DFT results

Q: What does HSE06-D3(BJ) give for the band of the Si-O stretch of O bonded to Hf and Si (mixed with the Hf-O stretch of O bonded to Hf and Si; one mode per cell) at the reacting site after the step O-H* + HfCl4 → O-HfCl3* + HCl on β-phase Si₃N₄ (0001) surface with areal densities of 6.0 OH/nm² and 6.0 NH/nm² (lateral cell size 1.5 nm²) (remark: the product may have lower forms)?
A: The average interatomic distance in the bonds that stretch is 1.632 Å.

Q: What does DFT (r2SCAN) give for Hf(W) in tetragonal ditungsten nitride [I4₁/amd] (remark: not checked against measurements; the host's order may not be its lowest; the ideal crystal is unstable in this method)?
A: The solution energy of Hf relative to bulk Hf and bulk W is -2.31 eV.

Task: estimate the DFT (r2SCAN) result for P substituted at the Ta position in non-crystalline TaB₂ (arithmetic mean over sites) (remark: not checked against measurements; a learned potential made the glass; sites were chosen for an easy hop of the host's atom).
Answer: migration barrier into a neighboring Ta vacancy 0.55 eV

Task: estimate the PBEsol on r²SCAN geometries result for an Mn atom inserted into amorphous Al₂O₃ (charge state +2, EF at midgap, averaged over the lowest-energy site of each cell) (remark: not checked against measurements; a learned potential made the glass; the glass settled further in some cells).
Answer: solution energy relative to bulk Mn 0.83 eV and solution energy relative to a free Mn atom -3.73 eV

Q: What does r²SCAN+rVV10 give for initially bare Cu2O(111), after adsorbing 0.8 HBr per nm² (1.24 nm² cell) (remark: a rebuilt layer, which a real surface needn't reach; from a provisional projection; its electronic state is in doubt)?
A: The baseline mean ICOHP per surviving O–Cu back bond, prior to modification, surface O that goes on to bond 1 added H is -3.32 eV and the final-state average ICOHP of the unbroken back bonds to Cu of surface O atoms having 1 added H neighbours is -2.33 eV.

Q: What does hybrid DFT (HSE06) give for the S-decorated V_O near the interface between amorphous Al₂O₃ and the (-201) face of β-Ga₂O₃ (d_int = 1.1 Å (in a-Al₂O₃, from interface #1)) (remark: one site in one model; the passivant doesn't stay bonded at the defect)?
A: The integrated spin density in charge state +4 is 0.00 μB, the shortest bond distance from the S atom, to a neighbouring O, charge state +4 is 1.586 Å and the IAO partial charge on S (charge state +4) is 0.89 e.

Q: What does ωB97X-D3(BJ) give for the transition state of the gas-phase ligand exchange Ru(CH3)Cp(CO)2 + SiH3N(CH3)2 → Ru(N(CH3)2)Cp(CO)2 + SiH3CH3 (S = 0 pathway)?
A: The abs(ν_imag) is 340 cm⁻¹ and the Hirshfeld charge of the first reactant fragment is 0.09 e.

Q: What does HSE06 on r²SCAN geometries give for a Ga atom (bonded to 4 O at 1.79 to 1.89 Å) (the higher in coupling of 2 such) in non-crystalline Ga-Zn oxide of metal composition Ga:Zn = 5:1 (sample 3, generated by quenching, no defect introduced) (remark: such values missed their lab check; a learned potential made the glass)?
A: The ⁷¹Ga NMR quadrupolar coupling parameter C_Q is -21.3 MHz.

Q: What does B2GP-PLYP-D3(BJ)//ωB97X-D3(BJ) give for the gas-phase dissociative ionization e⁻ + Cr(CO)5(SMe2) → Cr(CO)4(SMe2)⁺ + CO + 2 e⁻ (remark: not checked against measurements; the double hybrid and the other functionals disagree; a ground state's spin is unsure)?
A: The thermodynamic threshold energy at 0 K is 9.82 eV.

Task: estimate the DFT (r2SCAN) result for a Ga atom (with a share of the trapped electrons; neighbours O at 1.89, 1.92 and 1.95 Å; nearest metal Ga at 2.46 Å; 4.03 Å from the defect) at interstitial H (charge -1; as a hydroxyl; nearest metals In at 2.7 Å, In at 2.9 Å, Ga at 3.1 Å, Ga at 3.2 Å and In at 3.2 Å) in amorphous mixed oxide of indium, gallium and zinc in the atomic proportions 1:2:1 (remark: such values missed their lab check; a learned potential made the glass; metals trap two of the electrons, and in HSE06 such forms are almost never as stable as charge +1; includes a lasting rearrangement of the glass).
Answer: ⁷¹Ga NMR quadrupolar coupling parameter C_Q -26.3 MHz and electric field gradient asymmetry parameter 0.67

Q: What does ωB97M-V/C-PCM//B3LYP-D4 give for the wet-etch step in which aqueous OH⁻ breaks the Hf-O bond of the HfO₂ cluster model Hf(OH)₃-OHf(OH)₃ (microsolvated by 4 additional H2O, c(etchant) = 1 mol/L, bond hydrolysis) (remark: this method missed its lab check; includes the metal's uptake of water; the metal may hold too few waters; forms with a further bridge, which can be much lower, were left out)?
A: The Gibbs energy change ΔG for forming the prereaction complex from the separated reactants at 25 °C is -210.4 kJ mol⁻¹, the relative Gibbs free energy of the Hf–O cleavage TS at 25 °C (separated reactants = 0) is -157.1 kJ mol⁻¹ and the Gibbs free energy change from the separated reactants to the product complex at 25 °C is -192.3 kJ mol⁻¹.

Q: What does DFT (PBEsol) give for a supported Al_6 cluster on bare TaC(100) (non-reacted adsorption configuration) (remark: the same calculation in r2SCAN+rVV10 missed its lab check)?
A: The heaped or upright minus flat-lying energy difference is 0.16 eV.

Task: estimate the DFT (r2SCAN) result for interstitial O near the a-Al₂O₃/a-InGaZnO₄ interface (1.5 Å into the amorphous InGaZnO4 from interface 2, bonded to 1 In + 2 O at charge +2, bonded to 1 Al + 1 Ga + 1 In + 1 Zn at charge -2) (remark: one site in one model; includes a wider rearrangement of the stack; not converged with the cell's size; its depth differs with its charge; the same calculation in HSE06 missed its lab check).
Answer: effective electron correlation energy, U_eff, of the defect in charge state -1 -0.29 eV

Task: estimate the PBE0-D3(BJ)//ωB97X-D3(BJ) result for the gas-phase dissociative ionization e⁻ + Y(NEtMe)2(OH) → Y(NEtMe)2⁺ (rearranged) + OH + 2 e⁻ (remark: not checked against measurements).
Answer: thermodynamic threshold energy at 0 K 10.05 eV

Task: estimate the rev-vdW-DF2 result for the reaction Ir(CH2CHCHCH2)(Cp)* → Ir(CH2CHCHCH2)* + (Cp)* on Ir(211) precovered with 7.7 NH per nm² (simulation cell of 1.82 nm² in the surface plane) (remark: this method missed its lab check on clean surfaces' barriers).
Answer: Ea from the adsorbed reactant 1.16 eV

Task: estimate the DFT (r2SCAN) result for an O atom (bonded to 2 In and 2 Zn; 3.31 Å from the defect) at an O vacancy (charge +2; the missing O was bonded to 3 Zn; nearest metals Zn at 2.1 Å, Zn at 2.2 Å, Zn at 2.8 Å, Zn at 2.8 Å and Zn at 3.2 Å) in non-crystalline In-Zn oxide of metal composition In:Zn = 1:2 (remark: such values missed their lab check; a learned potential made the glass).
Answer: C_Q(¹⁷O) -2.04 MHz and electric field gradient asymmetry parameter 0.63

Q: What does ωB97M-V/SMD//B3LYP-D4 give for the third transition state in the aqueous cleavage of the Si-Sb bond of Si(OH)3-SbH2 (a cluster model of antimony-doped silicon) by HF2⁻ (3 further explicit waters, etchant at 1 mol/L, associative path; at this point: H transfer)?
A: The central Si atomic charge (IAO) is 2.00 e and the IAO-derived partial atomic charge on the Sb being displaced is -0.26 e.

Q: What does transition-state theory on r²SCAN+rVV10 give for the reaction Si-Si + HCl → Si-Cl + H-Si of one molecule with one Si-Si bond in H₁₂Si₁₀₈ model of a-Si:H with 10% H (representative 2.29 Å Si–Si bond, attacked Si with 1 H + 3 Si neighbours, leaving Si with 4 Si at 103°, 113°, 123° to the bond) (remark: not checked against measurements; a learned potential made the glass; some cells of the glass have a lower form; the attacked bond doesn't fully break; no tunnelling or back reaction)?
A: The log₁₀ k_eff (effective rate per bond in s⁻¹, equilibrium with 1 bar gas, 400 °C) is -2.3 and the log₁₀ k_eff (effective rate per bond in s⁻¹, equilibrium with 1 bar gas, 900 °C) is 1.3.

Task: estimate the DFT (r2SCAN) result for an O atom (bonded to 2 In and 2 Ga at 1.84 to 2.43 Å) in non-crystalline In-Ga oxide of metal composition In:Ga = 2:1 (sample 4, generated by quenching, no defect introduced) (remark: such values missed their lab check; a learned potential made the glass).
Answer: C_Q(¹⁷O) 2.91 MHz and electric field gradient asymmetry parameter 0.09

Task: estimate the r²SCAN-D4//ωB97X-D3(BJ) result for the gas-phase ligand exchange NiH(tmeda)Cl + AlH3 → NiH2(tmeda) + AlH2Cl (tmeda: tetramethylethylenediamine) (remark: not checked against measurements; a ground state's spin is unsure).
Answer: ΔHTS (298 K, singlet, step 2 of 2, vs. separated reactants) -164.5 kJ mol⁻¹

Task: estimate the LAK ΔSCF on r²SCAN geometries result for an O atom (neighbours In at 2.03 Å (which has 4 O), Ga at 2.12 Å (4 O), In at 2.15 Å (6 O), In at 2.28 Å (5 O); 2.33 Å from the defect) at an O vacancy holding one H (charge +1; as H on metal; the missing O was bonded to 1 In, 1 Ga and 1 Zn; nearest metals Ga at 1.8 Å, Zn at 1.9 Å, In at 2.3 Å, Ga at 3.2 Å and Ga at 3.5 Å) in amorphous mixed oxide of indium, gallium and zinc in the atomic proportions 3:2:1 (remark: not checked against measurements; a learned potential made the glass; without the cell's charged background, about 0.2 eV higher per unit of positive charge).
Answer: EB(O 1s) − ⟨EB(O 1s, defect-free film)⟩ 0.60 eV

Task: estimate the HSE06 ΔSCF result for an O atom (bonded to 3 Al at 1.79 to 1.84 Å; 5.2 Å from the defect's centre; 3.1 Å into the amorphous Al2O3 from the interface at the Ga face (0001) of GaN) at an O vacancy (charge +2; 1.1 Å into the amorphous Al2O3 from the interface at the Ga face (0001) of GaN) in a stack of Al2O3 on GaN(0001) (remark: atoms' shifts narrowly missed their lab check; one small model of the interface; the glass has partly ordered; includes a wider rearrangement of the stack).
Answer: ΔEB(O 1s) referenced to the average line position inside the a-Al₂O₃ layer without the defect 0.60 eV

Task: estimate the BEEF-vdW on rev-vdW-DF2 geometries result for an ordered monolayer of the carboxylic acid C13H10O2 (R-COOH → RCOO* + ½ H2, R = biphenyl-4-yl) on bare Co(0001) (remark: not checked against measurements; a small difference, which magnifies errors).
Answer: reaction energy per additional molecule as coverage goes from 3.17 to 3.81 nm⁻² (negative if favourable) -2.3 eV and reaction energy per additional molecule as coverage goes from 3.81 to 4.76 nm⁻² (negative if favourable) -0.6 eV

Task: estimate the r²SCAN on r²SCAN+rVV10 geometries result for reacted Zr(NEtMe)4 (turned into C12H33N4Zr (with H from the slab, on Ga and O)) on OH-terminated amorphous InGaZnO₄ (6.9 OH nm⁻²) (adsorbed at a surface density of 0.43 × 10¹⁴ per cm²) (remark: one small patch, and a learned potential made the glass; the surface is metastable, as it has a lower form; other products may be lower).
Answer: adsorption-induced vacuum level shift ΔE_vac (relative to the surface without adsorbate) -0.20 eV

Task: estimate the r²SCAN molecular dynamics result for the recoil ejection of GeCl from the surface of bare buckled-dimer Ge(100)-p(2×2) + Cl (3.1 nm⁻²) (1.28 nm² cell, 0 K, one simulation of a 6.1 eV kick along the outward normal to the whole GeCl unit, which is anchored by 3 Ge-Ge bonds and whose Ge sits 2.03 Å below the top atom).
Answer: Ek of GeCl normal to the surface (t = 185.32 fs) 0.65 eV and Ek of GeCl normal to the surface (t = 238.91 fs) 0.43 eV

Q: What does r²SCAN+rVV10 give for hexagonal carbon [P6₃/mmc] (graphite-like structure, under pure shear stress on (0001) along [2-1-10])?
A: The gap between the layers (at 0% shear strain) is 3.333 Å, the gap between the layers (at 1.4% shear strain) is 3.334 Å, the gap between the layers (at 3.5% shear strain) is 3.335 Å, the gap between the layers (at 7% shear strain) is 3.341 Å, the gap between the layers (at 8.8% shear strain) is 3.346 Å and the gap between the layers (at 10.1% shear strain) is 3.350 Å.

Q: What does rev-vdW-DF2 give for the band of the O-H stretch of hydrogen-bonded OH bonded to Si (one mode per cell) at the reacting site after the step O-SiMe3* + WF6 → O-WF5* + SiMe3F (earlier: SiMe3(NMe2) binds at O-H and loses NMe2 as HNMe2) on low-cristobalite SiO₂(101) (single-silanol coverage: 4.9 nm⁻²) (lateral cell size 1.6 nm²) (remark: the product may have lower forms)?
A: The average interatomic distance in the bonds that stretch is 0.973 Å.

Q: What does DD-PBE0 on HSE06 geometries give for the (v(Al)–Ga(Al)) defect complex in sapphire (alumina) (charge 0, spin 3/2, about C1 symmetry, nucleus: O with 4 Al at 1.86 to 2.07 Å, 4.82 Å from the atom with the most spin) (remark: a state with opposed spins is lower; the ground state is unsure)?
A: The isotropic ¹⁷O hyperfine constant A_iso is -12.1 MHz, the anisotropic part b of the ¹⁷O hyperfine interaction (A∥ = a_iso + 2b) is -7.62 MHz, the ¹⁷O NQCC is 3.32 MHz and the net unpaired spin inside the atomic Voronoi polyhedron is 0.129 electrons.

Task: estimate the r²SCAN on HSE06 geometries result for the (Si(In)–O(P)) defect complex in indium phosphide (q = +1, S = 1/2, approximate Cs symmetry) (remark: this charge is never the stable one).
Answer: net spin magnetization summed over all In sites 0.55 electrons, net spin magnetization summed over all O sites 0.08 electrons, net spin magnetization summed over all P sites 0.36 electrons and net spin magnetization summed over all Si sites 0.01 electrons

Task: estimate the optB88-vdW//rev-vdW-DF2 result for the net reaction Ni(CH₂CHCH₂)₂(gas) + 12 H₂O(gas) → Ni(solid) + 6 CO₂(gas) + 17 H₂(gas) (remark: this method missed its lab check, putting depositions too far uphill).
Answer: ΔE_elec of reaction 3.97 eV, reaction free energy ΔG(T = 200 °C, pi = 1 bar for each gas) -3.89 eV, reaction free energy ΔG(T = 300 °C, pi = 1 bar for each gas) -4.92 eV and reaction free energy ΔG(T = 400 °C, pi = 1 bar for each gas) -5.99 eV

Q: What does DFT (r2SCAN) give for an In atom (bonded to 6 O at 2.05 to 2.47 Å) in amorphous In-Zn oxide (In:Zn = 1:3) (defect-free, quenched sample 5) (remark: such values missed their lab check, which had only other elements; a learned potential made the glass)?
A: The QCC C_Q for In-115 is -348 MHz and the electric field gradient asymmetry parameter is 0.81.

Q: What does DFT (r2SCAN) give for an O atom (bonded to 2 In and 2 Zn; to 1 In and 3 Zn without the defect; 3.60 Å from the defect) at interstitial H (charge -1; as a hydroxyl; nearest metals In at 2.2 Å, In at 2.5 Å, Zn at 2.5 Å, In at 2.9 Å and Zn at 3.2 Å) in non-crystalline In-Zn oxide of metal composition In:Zn = 2:1 (remark: not checked against measurements; a learned potential made the glass; it may ionize in a larger cell; metals trap two of the electrons, and in HSE06 such forms are almost never as stable as charge +1; without the cell's charged background, about 0.2 eV higher per unit of positive charge; with the core hole its sign may differ)?
A: The initial-state O 1s core-level binding energy shift relative to the O average in the defect-free film is 0.26 eV and the initial-state oxygen 1s core-electron binding energy minus that of the same atom without the defect is 0.01 eV.